Calculated properties

formula & symmetry & system & functional & remark & result & lab value \\
\hline
PtS & P42/mmc & -0.75% biaxial strain in the (001) plane & PBEsol & - & lowest zone-centre optic mode frequency (negative when imaginary) 107.5 cm-1 & - \\
In$_4$NAs$_3$ & P3m1 & under uniaxial strain of +3% in the [0001] direction & GFN1-xTB (tight binding) & - & average volume per atom 25.0 Å^3/atom & - \\
Hf$_5$Si$_3$ & P6$_3$/mcm & - & mBEEF & - & density of states N(E) averaged over approximately E$_F$ ± 0.4 eV 0.439 states/eV per atom & - \\
Mg2CuF8 & C2/m & - & GAM & - & max. atomic spin moment m$_s$ 0.464 μ_B & - \\
AlNiMoTa & F-43m & under uniaxial strain of -0.75% in the [001] direction & r2SCAN & - & average volume per atom 14.6 Å^3/atom & - \\
MoTaCr$_2$C$_4$ & Cm & - & PET-OMat-S (machine-learned potential) & - & shear sound speed (polycrystalline) 4.760 km/s; elastic-constant Debye temperature T$_D$ 737.2 K & - \\
C$_2$F$_6$Hg$_2$O$_6$S$_2$ & P-1 & P = 1.5 GPa & r2SCAN+D4 & doubtful & electron effective mass m* 6.16 m0 & - \\
CuPt$_2$Pd$_2$ & Cmcm & - & HSE06 & - & computed VBM–CBM gap 0.00 eV & - \\
AlLaSe$_2$ & Cm & - & HSE06 & - & onset of the high-absorption region (α ≥ 10/μm) 1.758 eV; reflectivity R(λ = 589 nm) 35.48 %; n at 589 nm 3.770; k (589 nm) 0.787; n at 193 nm 2.420; k (193 nm) 2.258 & - \\
C$_{10}$H$_{10}$F$_6$IN$_2$P & C2/m & biaxially strained by -1% in the (100) plane & r2SCAN+D3(BJ) & doubtful & electron effective mass m* 2.39 m0 & - \\
Ru$_4$ZrTi$_3$ & C2/m & - & r2SCAN & - & mean distance d$_{avg}$ of the 8 nearest atoms from the Ti site 2.693 angstrom & - \\
Cu$_7$Co & Fm-3m & - & EAM (force field) & not the ground state & lowest zone-centre optic mode frequency (negative when imaginary) 105.8 cm-1 & - \\
LuCsCl$_2$Br$_2$ & R3m & - & MACE-MPA-0 (machine-learned potential) & - & elastic stiffness constant C$_{11}$ -21.89 GPa; elastic stiffness constant C$_{12}$ 68.16 GPa; elastic stiffness constant C$_{13}$ 15.39 GPa; elastic stiffness constant C$_{33}$ 31.53 GPa; elastic stiffness constant C$_{44}$ 9.88 GPa & - \\
GeBr2 & P-3m1 & - & LDA & - & bulk elastic modulus 22 GPa & - \\
Al$_8$Ga$_4$AuPtLa$_2$ & I4/mmm & - & r2SCAN & - & volumetric mass density 6.316 g/cc; mean NN distance 2.615 angstrom; unit-cell edge length a 6.106 angstrom; lattice parameter c 16.42 angstrom; mean distance d$_{avg}$ of the 8 nearest atoms from the Au site 2.613 angstrom & - \\
PdNi$_3$Pt$_3$Si$_2$ & I-4m2 & P = 6 GPa & SevenNet-0 (machine-learned potential) & - & average volume per atom 14.6 Å^3/atom & - \\
CdB$_2$O$_4$ (cadmium metaborate) & I4/m & under uniaxial strain of -1.2% in the [001] direction & HSE06 & - & average volume per atom 10.5 Å^3/atom & - \\
SrO & P63/mmc & - & r2SCAN & - & electron effective mass m* 0.72 m0 & SrO (Fm-3m): electron mass = 0.77 m_e (polaron, Hall mobility) \\
hexagonal lithium peroxide & P6$_3$/mmc & +1.5% axial strain along [1-100] at fixed cross-section & GLLB-SC & doubtful & hole effective mass (harmonic mean over directions) 3.155 m0 & - \\
MoP$_2$ (molybdenum diphosphide) & C2/m & - & r2SCAN & - & density of states N(E) averaged over approximately E$_F$ ± 0.2 eV 0.221 states/eV per atom & - \\
SnFe$_2$Cu$_6$S$_8$ & P-4m2 & - & BEEF-vdW & not the ground state & density of states N(E) averaged over approximately E$_F$ ± 0.4 eV 0.463 states/eV per atom; spin polarisation in the vicinity of the Fermi level 27.45 %; max. atomic spin moment m$_s$ 2.886 μ_B & - \\
Cd$_4$PbSe$_5$ & Imm2 & under uniaxial strain of -4.5% in the [001] direction & PBEsol & doubtful & hole effective mass (harmonic mean over directions) 4.044 m0 & - \\
Nb$_2$SeS & Fmm2 & - & PBEsol & - & average volume per atom 16.2 Å^3/atom & - \\
IrGe & P6$_3$/mmc & - & r2SCAN & - & volumetric mass density 13.60 g/cc; mean NN distance 2.533 angstrom; unit-cell edge length a 3.687 angstrom; lattice parameter c 5.491 angstrom; d$_{min}$(Ir–any atom) 2.533 angstrom & - \\